Formula & Symmetry & Theory & Net magnetic moment [μB per atom] \\
\hline
hexagonal CaRuO3 (calcium ruthenium trioxide) & P6322 & DFT (r2SCAN) & 0.00 \\
triclinic K3V5S10 & P1 & DFT (r2SCAN) & 0.44 \\